{"compound": "CaMgF4", "space_group": "P4/mmm", "method": "PBE", "remark": "doubtful: the cell and its end members may not have kept one structure", "mixing enthalpy with respect to Fm-3m CaF2 and Fm-3m MgF2 [meV per atom]": 45.91}